Simulation summary

LC-ωPBE-D3(BJ)/SMD//B3LYP-D4 with no outer waters run on 1:1 complex formation in water (Sb(OH)₃ + C₂H₅NO₂ ⇄ Sb(C₂H₄NO₂)(OH)₂(H₂O)), ligand, in any protonation state: glycinate (remark: not checked against measurements, and ωB97M-V/SMD's mean absolute error on binding constants is 8.1 log units) finished: logarithmic equilibrium constant log K at 25 °C = -3.3
rev-vdW-DF2//r2SCAN+rVV10 run on initially bare m-ZrO₂(1̄11) at an oxygen replacement density of 1.5 nm⁻², with 2 Cl taking the place of each O, reaction O(surface) + 2 HCl(g) → 2 Cl(surface) + H2O(g), 1.33 nm^2 surface supercell (remark: not checked against measurements) finished: mean reaction energy between zero coverage and this coverage = -2.03 eV, mean energy change of the reaction on going from 0.8 nm⁻² to this coverage = -1.94 eV
r2SCAN+rVV10 run on Ti-doped antipolar orthorhombic Pbca ZrO₂ with 6.25% of the cation sites occupied by Ti, on a (001) polar-phase template at +3% epitaxial strain, in its own energetically favored orientation, one Zr₃₀Ti₂O₆₄ quasirandom configuration finished: effective coordination number of titanium = 5.8, average first-shell bond length of Ti = 2.043 Å, effective coordination number of zirconium = 6.8, average first-shell bond length of Zr = 2.168 Å, effective coordination number of oxygen = 3.4, average first-shell bond length of O = 2.154 Å
rev-vdW-DF2 run on Si adatom layer on the (111) face of rhodium, cell cross-section 1.01 nm^2 finished: work function at a coverage of 13.9 per nm² = 4.93 eV, layer-averaged Bader charge of the adsorbates at a surface density of 13.9 nm⁻² = 0.42 e, work function at a coverage of 15.9 per nm² = 5.14 eV, layer-averaged Bader charge of the adsorbates at a surface density of 15.9 nm⁻² = 0.39 e
harmonic transition-state theory on RPBE//rev-vdW-DF2 run on surface reaction CH₂CNHC_ads → CH₂CNC_ads + H_ads on single-crystal Co(0001) finished: decadic logarithm of the forward rate coefficient in s⁻¹ at 200 °C = 2.3, decadic logarithm of the forward rate coefficient in s⁻¹ at 300 °C = 4.2, decadic logarithm of the forward rate coefficient in s⁻¹ at 400 °C = 5.6, 300 °C reverse rate constant per site at unit coverages, log10(k/s⁻¹) = 3.0
HSE06//r2SCAN+rVV10 run on AlN(10-10), with one OH on each top Al and one H on each top N, after replacing 2.2 OH per nm² by Cl, reaction OH(surface) + HCl(g) → Cl(surface) + H2O(g), 0.93 nm^2 surface supercell (remark: not checked against measurements; the starting surface has a lower form) finished: mean reaction energy between zero coverage and this coverage = -0.15 eV, mean energy change of the reaction on going from 1.1 nm⁻² to this coverage = -0.13 eV
ωB97M-V//ωB97X-D3(BJ) run on gaseous Hf(OiPr)3, name: triisopropoxohafnium finished: Hf 5d character of the vertically ionized orbital = 54 %, Hf 6s character of the vertically ionized orbital = 40 %, fraction of the vertically ionized orbital outside the occupied free-atom shells = 4 %, r.m.s. radius of the orbital that loses an electron on vertical ionisation = 1.7 Å
HISS + transition-state theory with r2SCAN prefactors run on an O vacancy holding two H in amorphous Ga-Zn oxide (Ga:Zn = 5:1), mean over sites (remark: a learned potential made the glass; not checked against measurements) finished: log10 k, k in s⁻¹, for the lowest-barrier conversion of two H on metals into H₂, charge state 0, 100 °C = -8.5, log10 k, k in s⁻¹, for the lowest-barrier conversion of two H on metals into H₂, charge state 0, 250 °C = -2.3, log10 k, k in s⁻¹, for the lowest-barrier conversion of two H on metals into H₂, charge state 0, 400 °C = 1.1
one-shot HSE06 on r2SCAN+rVV10 orbitals and geometries run on freestanding anatase-phase (I41/amd) TiO₂ nanosheet with (112) faces and 6 cation layers, double-sided H₂O adsorption, 1 per side per 29 Å² cell (remark: this method missed its lab check; sensitive to the arrangement of H; the k-mesh can miss a band edge) finished: mean bulk-based ionization potential (IP) of the top and bottom surfaces = 8.04 eV
rev-vdW-DF2 run on reaction Ta(N(CH3)2)(NH3)* → Ta(N(CH3)2)(NH2)* + H* on N-terminated ε-TaN(10-11) (remark: this method missed its lab check) finished: transition-state energy relative to the adsorbed reactant = 0.73 eV
optB88-vdW//rev-vdW-DF2 run on CNH₂ adsorbed on the Si-terminated NiSi₂(111) surface (remark: the same calculation in rev-vdW-DF2 missed its lab check) finished: ΔE_f (vs. CH₄(g), NH₃(g), H₂(g)) = 2.41 eV
DFT-r2SCAN run on GaN (gallium mononitride) (space group P6₃mc, No. 186), Mg replacing Ga at a screw-type threading dislocation with a c-type Burgers vector, b = [0001], line direction [0001], lowest-energy core found, one defect every 10.4 Å along the line (remark: this method missed its lab check in Si) finished: dislocation binding energy with the Fermi level at the middle of the band gap, positive if attractive, defect charge -1 in the bulk and 0 at the dislocation core = 0.80 eV, dislocation binding energy of the defect with charge 0, positive if attractive = 1.91 eV, dislocation binding energy of the defect with charge -1, positive if attractive = 0.70 eV